Simulation summary

formula	space group	case	functional	result
Ca2MgO3	Cmc21	-	DFT-r2SCAN	ρ 3.21 g cm⁻³; decomposition energy (negative if stable) 55 meV atom⁻¹; cohesive energy per atom 5.48 eV atom⁻¹
Ag2InSbO6	#74	-	r²SCAN+rVV10	ρ 7.10 g cm⁻³; decomposition energy (negative if stable) 84 meV atom⁻¹; cohesive energy per atom 3.95 eV atom⁻¹; DOS at EF 0.24 per eV per atom
TmYMn2C2	#115	-	DFT-r2SCAN	ρ 6.71 g cm⁻³; decomposition energy (negative if stable) 5 meV atom⁻¹; DOS at EF 0.27 per eV per atom
ordered Cs0.75Li0.25Ge	#62	-	DFT-r2SCAN	ρ 4.08 g cm⁻³; decomposition energy (negative if stable) -26 meV atom⁻¹; cohesive energy per atom 2.73 eV atom⁻¹
Ti2OsO6	#31	-	r²SCAN+U	ρ 6.65 g cm⁻³; decomposition energy (negative if stable) 33 meV atom⁻¹
MgCo2MnO4	#6	-	r²SCAN+U	ρ 4.42 g cm⁻³
ordered Cu2Ge0.25Si0.75O4	#21	-	r²SCAN+U	ρ 5.30 g cm⁻³; decomposition energy (negative if stable) 44 meV atom⁻¹
Th5AsP3	#8	-	DFT-HSE06	ρ 8.94 g cm⁻³; decomposition energy (negative if stable) 79 meV atom⁻¹
Mn3Co2Ge5	P3m1	-	DFT-r2SCAN	ρ 6.60 g cm⁻³; decomposition energy (negative if stable) 71 meV atom⁻¹; cohesive energy per atom 3.96 eV atom⁻¹; DOS at EF 0.29 per eV per atom
Mn4Ni3Cu8Au	#99	-	DFT-r2SCAN	ρ 9.35 g cm⁻³; decomposition energy (negative if stable) 58 meV atom⁻¹; cohesive energy per atom 3.94 eV atom⁻¹; DOS at EF 0.26 per eV per atom
GaGeO3	#162	no spin	DFT-r2SCAN	ρ 5.08 g cm⁻³; cohesive energy per atom 4.87 eV atom⁻¹
Rh2ZrS5	#143	-	r²SCAN+rVV10	ρ 5.09 g cm⁻³; decomposition energy (negative if stable) 70 meV atom⁻¹; cohesive energy per atom 5.13 eV atom⁻¹
NaAuHfO3	Cm	-	DFT-r2SCAN	ρ 8.84 g cm⁻³; decomposition energy (negative if stable) 128 meV atom⁻¹; cohesive energy per atom 5.52 eV atom⁻¹
NaScV2O6	#26	-	DFT-r2SCAN	ρ 4.42 g cm⁻³; decomposition energy (negative if stable) 46 meV atom⁻¹; cohesive energy per atom 6.01 eV atom⁻¹; DOS at EF 0.18 per eV per atom
NaInTe2	#122	-	r²SCAN+rVV10	ρ 4.39 g cm⁻³; decomposition energy (negative if stable) 23 meV atom⁻¹; cohesive energy per atom 2.90 eV atom⁻¹
TiSbO2	#15	no spin	r²SCAN+U+rVV10	ρ 5.23 g cm⁻³; DOS at EF 0.002 per eV per atom
CoPtGa2O6	#2	-	r²SCAN+U	ρ 7.37 g cm⁻³; decomposition energy (negative if stable) 60 meV atom⁻¹
Mn2Au2Te	I-4m2	-	r²SCAN+rVV10	ρ 9.41 g cm⁻³; decomposition energy (negative if stable) 67 meV atom⁻¹; cohesive energy per atom 3.75 eV atom⁻¹; DOS at EF 0.17 per eV per atom
CdSiN2	I-42d	-	DFT-r2SCAN	ρ 5.95 g cm⁻³; decomposition energy (negative if stable) 23 meV atom⁻¹; cohesive energy per atom 4.55 eV atom⁻¹
Fe3O5	P21/c	-	r²SCAN+U	ρ 4.11 g cm⁻³; decomposition energy (negative if stable) 133 meV atom⁻¹
V3(PO4)2 (vanadium(II) phosphate)	#64	-	r²SCAN+U	ρ 4.25 g cm⁻³; decomposition energy (negative if stable) 19 meV atom⁻¹
SrAuSnF7	#47	-	DFT-r2SCAN	ρ 4.41 g cm⁻³; decomposition energy (negative if stable) 116 meV atom⁻¹; cohesive energy per atom 4.17 eV atom⁻¹
YNbPd2Se5	#1	-	r²SCAN+rVV10	ρ 6.35 g cm⁻³; cohesive energy per atom 4.72 eV atom⁻¹; DOS at EF 0.318 per eV per atom
Sc2Si2N4Se	#14	-	r²SCAN+rVV10	ρ 3.67 g cm⁻³; decomposition energy (negative if stable) 187 meV atom⁻¹; cohesive energy per atom 5.98 eV atom⁻¹